formula & space group & system & method & remark & result \\
\hline
a-InGaZnO (In:Ga:Zn = 1:2:1) & - & Ga atom (bonded to 4 O; to 5 O without the defect; 3.97 Å from the defect) at an O vacancy holding one H (charge +1; as H on metal; the missing O was bonded to 1 In, 2 Ga and 1 Zn; nearest metals Ga at 1.8 Å, Ga at 2.1 Å, In at 2.2 Å, Zn at 2.4 Å and Zn at 3.6 Å) & r2SCAN & not checked against measurements; a learned potential made the glass; without the cell's charged background, about 0.2 eV higher per unit of positive charge; with the core hole its sign may differ & initial-state Ga 1s binding-energy shift (relative to its element's mean in the defect-free film) 0.52 eV; initial-state Ga 1s binding-energy shift (relative to the same atom without the defect) 0.56 eV \\
gas-phase ion-pair formation e⁻ + ZnEt(NiPr2) → ZnEt⁻ + NiPr2⁺ (rearranged) + e⁻ & - & - & B2GP-PLYP-D3(BJ)//ωB97X-D3(BJ) & not checked against measurements & thermochemical threshold energy at 0 K 7.42 eV \\
baddeleyite-type HfO2 & - & point defect W_Hf, net spin 2 μB at charge -2 and 1 μB at charge -3, in a metastable form at charge -2 & DD-r²SCAN & one charge is never the lowest (negative U); the same atoms are lower as another defect & mass-weighted displacement ΔQ between the charge states (-2/-3) 9.04 amu^½ Å; largest displacement of an atom between the charge states (-2/-3) 1.24 Å \\
amorphous InGaZnO4 & - & O atom (neighbours Ga at 1.91 Å (which has 4 O), Zn at 1.93 Å (4 O), Zn at 2.13 Å (4 O), In at 2.18 Å (3 O); 2.52 Å from the defect) at an O vacancy (charge 0; the missing O was bonded to 3 In and 1 Zn; nearest metals In at 1.3 Å, In at 2.1 Å, Zn at 2.2 Å, In at 2.9 Å and Ga at 3.0 Å), 1 eV broadening, energy scale calibrated to ZnO's measured peak & r²SCAN with a full core hole & such values missed their lab check; a learned potential made the glass & onset of the O K-edge absorption (where the cross-section reaches 0.25 Mb) 531.94 eV; centroid of the O K-edge absorption (over 528 to 548 eV) 538.46 eV; peak energy of the O K-edge absorption (1st of 3 peaks) 534.2 eV; peak energy of the O K-edge absorption (2nd of 3 peaks) 535.8 eV; peak energy of the O K-edge absorption (3rd of 3 peaks) 537.5 eV \\
TaSi2 & P6222 & randomly distributed Si vacancies, 12.2 per 100 lattice sites, or 18% of the Si sites, atoms at rest, averaged over directions & LDA + Kubo-Greenwood on PBEsol geometries & not checked against measurements & residual resistivity 186 μΩ cm; residual resistivity per defect concentration 15 μΩ cm per % of sites \\
bare Co(0001) & - & C atom (in CH3; bonded to 3 H, and to 3 Co of the surface; one of 2 alike) of reacted InMe3 (split into CH3In (on Co) and 2 × CH3 (on Co)), coverage 1.19 per nm² & r²SCAN ΔSCF on r²SCAN+rVV10 geometries & not checked against measurements; other products may be lower & core-level C 1s binding-energy shift (relative to C bonded to 3 H and In in gaseous InMe3, after adding the adsorbate-free surface's work function) -0.47 eV; initial-state part of the C 1s shift (relative to C bonded to 3 H and In in gaseous InMe3, after adding the adsorbate-free surface's work function) 2.29 eV; final-state (screening) part of the C 1s shift (relative to C bonded to 3 H and In in gaseous InMe3, after adding the adsorbate-free surface's work function) -2.76 eV \\
isolated silver atom on a free-standing hexagonal BN monolayer with a quadruple vacancy, formed by removing one B atom and the three atoms bonded to it & - & where it lands & r²SCAN+rVV10 & - & Bader charge of Ag -0.03 e; Hirshfeld moment of Ag 0.54 μB; net spin moment 1 μB; shortest Ag-B distance 2.35 Å \\
unpassivated, adsorbate-free p(2x2) Si0.5Ge0.5(100) with buckled surface dimers & - & reaction PCl3 → PCl2* + Cl*, 1.22 nm² cell, gas at 10 Pa & transition-state theory on rev-vdW-DF2//r²SCAN+rVV10 & this method missed its lab check on sticking probabilities; an upper limit; no saddle was found; one random arrangement of the alloy & log10 of the net rate per site in s⁻¹, ignoring competing reactions (150 °C) 4.3; log10 of the net rate per site in s⁻¹, ignoring competing reactions (250 °C) 4.3; log10 of the net rate per site in s⁻¹, ignoring competing reactions (350 °C) 4.3; log10 of the net rate per site in s⁻¹, ignoring competing reactions (450 °C) 4.1 \\
Mn + I system (two neutral atoms in free space) & - & lowest electronic state found, relative to the separate atoms & scalar-relativistic CCSD(T) & not checked against measurements & interaction energy (0.5 Å apart) 2072.1 eV; interaction energy (0.6 Å apart) 1118.3 eV; interaction energy (0.7 Å apart) 656.3 eV; interaction energy (0.8 Å apart) 410.9 eV; interaction energy (0.9 Å apart) 266.5 eV; interaction energy (1 Å apart) 174.1 eV \\
FeSi-type ZrSb & - & r2SCAN structure & r²SCAN+SOC & - & mean Fermi velocity 5.54 ×10⁵ m/s \\
neutral loss of I from rearranged gaseous CBr3I⁺ yielding the fragment ion CBr3⁺ & - & - & ωB97M-V//ωB97X-D3(BJ) & not checked against measurements; the ion is at best metastable & dissociation energy at 0 K -0.11 eV \\
4H-SiC & P63mc & O on C's site next to O on C's site, in its lowest form at each charge & DD-r²SCAN & not checked against measurements & lowest principal value of the elastic dipole (positive if it expands the crystal) (charge -1, Fermi level at the valence band top) -2.0 eV; middle principal value of the elastic dipole (positive if it expands the crystal) (charge -1, Fermi level at the valence band top) 2.2 eV; highest principal value of the elastic dipole (positive if it expands the crystal) (charge -1, Fermi level at the valence band top) 12.7 eV \\
amorphous SiO2 with 4.1 OH per nm², carrying the product of O-H* + MoOCl4 → O-MoOCl3* + HCl & - & reaction MoOCl3* + H2 → MoHCl3(OH)*, 1.45 nm² cell, gas at 10 Pa & transition-state theory on HSE06-D3(BJ)//r²SCAN+rVV10 & not checked against measurements; one patch of a glass that a learned potential made; the product can fall back, so it assumes a further step that takes 1 s; the slab has a lower form; with estimated vibrations & log10 of the net rate per site in s⁻¹, ignoring competing reactions (150 °C) -24.0; log10 of the net rate per site in s⁻¹, ignoring competing reactions (250 °C) -21.3; log10 of the net rate per site in s⁻¹, ignoring competing reactions (350 °C) -19.7; log10 of the net rate per site in s⁻¹, ignoring competing reactions (450 °C) -18.6 \\
otherwise H-terminated Si(001)-2×1 & - & band of the skeletal bend at B bonded to two Cl and Si (mixed with the skeletal bend at Si bonded to B and three Si; motion of the slab's own bonds; one mode per cell) at the reacting site after the step BCl3(g) → BCl2* + Cl* (at the two atoms of one dimer (bare Si and bare Si)), 2.4 nm² cell & PBEsol & not checked against measurements; the product may have lower forms; rough, from few k-points & infrared intensity (per cell, summed over both in-plane directions) 9.3 km/mol \\
non-crystalline In-Zn oxide of metal composition In:Zn = 1:5 & - & O atom (bonded to 4 Zn at 1.94 to 2.05 Å), defect-free, quenched sample 2 & r2SCAN & such values missed their lab check; a learned potential made the glass; the sign means little, as η is near 1 & quadrupole coupling C_Q of ¹⁷O 2.08 MHz; field-gradient asymmetry η 0.90 \\
aqueous cleavage of the Si-H bond of Si(SiH3)(NH2)(OH)-H (a cluster model of silicon with nitrogen) by HF2⁻ & - & 3 further explicit waters, etchant at 1 mol/L, associative path & DLPNO-CCSD(T)/CBS//B3LYP-D4 plus ωB97M-V/SMD solvation & this method missed its lab check; probably overstates the barrier, as another protonated group would leave first & Gibbs energy barrier at 25 °C (largest rise from the reactants or any minimum reached first) 80.3 kJ/mol; log10 of the Eyring rate per bond in s⁻¹ (25 °C, 1 mol/L of etchant) -1.3 \\
CCCH(O)O adsorbed on Mo(321) & - & - & rev-vdW-DF2 & - & net Bader charge on the adsorbate -2.54 e; work function change on adsorption (one adsorbate per 1.11 nm²) -0.03 eV; highest harmonic wavenumber of the adsorbate 2932 cm-1 \\
N on O's site in amorphous In-Ga oxide (In:Ga = 3:1) & - & at an O site originally bonded to Ga at 1.85 Å, In at 2.17 Å, In at 2.31 Å, In at 2.32 Å, Fermi level at the conduction band minimum, against ½N2 and ½O2 & HISS & a learned potential made the glass; not checked against measurements, and a related check on crystals missed; a single hole may be bound too weakly; one site in one model; includes a lasting rearrangement of the glass & formation energy (charge 0) 4.51 eV \\
a-InGaZnO (In:Ga:Zn = 5:1:6) & - & Zn atom (neighbours O at 1.92, 2.00, 2.08 and 2.20 Å; H at 1.87 Å; nearest metal Zn at 2.60 Å; 1.87 Å from the defect) at an O vacancy holding one H (charge 0; as H on metal; the missing O was bonded to 2 In and 2 Zn; nearest metals Zn at 1.9 Å, Zn at 2.1 Å, In at 2.1 Å, In at 2.3 Å and In at 3.7 Å) & HSE06 on r²SCAN geometries & not checked against measurements; a learned potential made the glass; the isotropic part lacks core polarization; this form is never the stable one in HSE06 & isotropic ⁶⁷Zn hyperfine coupling 22.6 MHz; principal ⁶⁷Zn hyperfine value (smallest in size) 17.2 MHz; principal ⁶⁷Zn hyperfine value (middle in size) 21.1 MHz; principal ⁶⁷Zn hyperfine value (largest in size) 29.4 MHz \\
hydroxylated m-ZrO2(-111) slab carrying 4.5 bridging OH per nm² & - & reaction C3H9Si* + H2O → C3H10OSi + H* at a full inhibitor layer of (dimethylamino)trimethylsilane (bound by SiMe3(NMe2) + H* → SiC3H9* + C2H7N; 3.0 per nm²), 1.33 nm² cell & optB88-vdW//r²SCAN+rVV10 & r2SCAN+rVV10 missed its lab check on layers' densities and losses & reaction energy (from the separated reactants to the adsorbed products) -0.24 eV; reaction energy (from the separated reactants to the separated products) 0.78 eV; desorption energy of the gaseous product 1.03 eV \\
Pca2_1 Hf0.5Zr0.5O2:Y with 6.25% Y on the cation sublattice and 1.56% compensating plus 3.12% uncompensated V_O on the O sublattice & - & stress-free, one quasi-random Hf15Zr15Y2O61 cell, single domain, axis 1 the long one and 3 along the polarization as counted from fluorite & r²SCAN+rVV10 & not checked against measurements & elastic constant C44 83 GPa; elastic constant C55 79 GPa; elastic constant C66 113 GPa \\
polar orthorhombic (Pca21) ZrO2 with Al on 6.25% of the cation sites, Ga on 6.25% of the cation sites and compensating vacancies on 3.12% of the O sites & - & stress-free, one quasi-random Zr28Al2Ga2O62 cell & HSE06 & not checked against measurements; the polar phase is strongly distorted & Hill bulk modulus 176 GPa; Hill shear modulus 74 GPa \\
OH⁻ attack on a SiF3-OSi(OH)2F cluster representing SiO2 with Si–O bond rupture in aqueous medium & - & 3 further explicit waters, etchant at 1 mol/L, associative path & B3LYP-D4/C-PCM & this method missed its lab check & Gibbs energy rise at 25 °C (between the two points that set ωB97M-V's barrier) 74.4 kJ/mol \\
B + Zr system (two neutral atoms in free space) & - & lowest electronic state found & scalar-relativistic r²SCAN & - & highest occupied orbital energy (0.125 Å apart) -4.35 eV; highest occupied orbital energy (0.15 Å apart) -4.37 eV; highest occupied orbital energy (0.2 Å apart) -4.44 eV; highest occupied orbital energy (0.25 Å apart) -4.42 eV; highest occupied orbital energy (0.3 Å apart) -3.76 eV; highest occupied orbital energy (0.35 Å apart) -2.96 eV \\
vanadium on B's site in free-standing monolayer h-BN & - & - & r²SCAN+rVV10 & the conduction band edge is a weakly bound state; such values missed their lab check & transition level below conduction band (+1/0) 4.48 eV; transition level below conduction band (0/-1) 1.46 eV \\
gas-phase reaction HfMe4 + H2S → HfMe3(SH) + CH4 & - & - & PBE0-D3(BJ) & - & magnitude of the transition state's imaginary frequency 678 cm-1; S-H distance in the transition state (breaking bond) 1.534 Å; Hf-C distance in the transition state (breaking bond) 2.337 Å; C-H distance in the transition state (forming bond) 1.597 Å; Hf-S distance in the transition state (forming bond) 2.811 Å \\
non-crystalline Ga-Zn oxide of metal composition Ga:Zn = 1:5 & - & O atom (bonded to 4 Zn; 3.10 Å from the defect) at an O vacancy holding one H (charge -1; as H on metal; the missing O was bonded to 2 Ga and 1 Zn; nearest metals Ga at 1.7 Å, Zn at 1.8 Å, Ga at 2.5 Å, Zn at 3.1 Å and Zn at 3.3 Å) & r2SCAN & such values missed their lab check; a learned potential made the glass; metals trap two of the electrons, and in HSE06 such forms are almost never as stable as charge +1 & quadrupole coupling C_Q of ¹⁷O -3.05 MHz; field-gradient asymmetry η 0.10 \\
In2O3 in the amorphous state & - & O atom (bonded to 4 In at 2.11 to 2.24 Å), defect-free, quenched sample 2 & HSE06 on r²SCAN geometries & such values missed their lab check; a learned potential made the glass & quadrupole coupling C_Q of ¹⁷O 2.71 MHz \\
NiSi & Pnma & MnP-type structure, axes b < a < c, in tension along [011], other stresses relaxed & r2SCAN & the structure may change to another form before the highest stress & distance between the Ni-Ni neighbours that the load stretches most (at 8.8% tensile strain) 3.116 Å; distance between the Ni-Ni neighbours that the load stretches most (at 9.4% tensile strain) 3.158 Å; distance between the Ni-Ni neighbours that the load stretches most (at 10% tensile strain) 3.196 Å; distance between the Ni-Ni neighbours that the load stretches most (at 11.2% tensile strain) 3.270 Å; distance between the Ni-Ni neighbours that the load stretches most (at 11.9% tensile strain) 3.304 Å; distance between the Ni-Ni neighbours that the load stretches most (at 12.5% tensile strain) 3.334 Å \\
cubic CdTe & - & point defect H_i, charge +1, C3v symmetry, atom: the defect's H, with 1 Te as neighbours & r2SCAN & - & on-site force constant (stiffest axis, with all other atoms held) 14.8 eV/Å²; on-site force constant (middle axis, with all other atoms held) 0.36 eV/Å²; on-site force constant (softest axis, with all other atoms held) 0.35 eV/Å²; harmonic zero-point energy with H less that with D 47 meV \\
coherently strained Pd on V(110) & - & - & RPBE & the same calculation in r2SCAN+rVV10 missed its lab check on wetting; this method wrongly makes the bulk metal magnetic & energy per atom to add monolayer 1 from the unstrained bulk metal (negative if it wets) -0.91 eV; energy per atom to add monolayer 2 from the unstrained bulk metal 0.17 eV; energy per atom to add monolayer 3 from the unstrained bulk metal 0.16 eV; change in surface energy from the first monolayer, against the bulk metal -2.25 J/m² \\
the aqueous oxidation of the Si-Si bond of Si(OSiH3)(SiH3)(OH)-SiH3 (a cluster model of silicon with oxygen) by H2O2 & - & 3 further explicit waters, etchant at 1 mol/L, multistep oxidation & ωB97M-V/SMD//B3LYP-D4 & this method missed its lab check; the change with temperature is unreliable & Gibbs energy barrier at 80 °C (largest rise from the reactants or any minimum reached first) 107.3 kJ/mol; log10 of the Eyring rate per bond in s⁻¹ (80 °C, 1 mol/L of etchant) -3.0 \\